an arsenic dangling bond with three Ga neighbours plus an added Cl atom, near the interface of a HfO₂ on GaAs(110) stack (GaAs side of interface 2, the lower (110) face of GaAs against HfO₂, 1.1 Å in) was studied in DFT (r2SCAN) (remark: one site in one model; a lower structure may be missing; the passivant doesn't stay bonded at the defect; the defect moves or rebonds away from this site; its depth differs with its charge; the same calculation in HSE06 missed its lab check), where its (-1/-2) charge transition level above the VBM of GaAs equals 0.23 eV.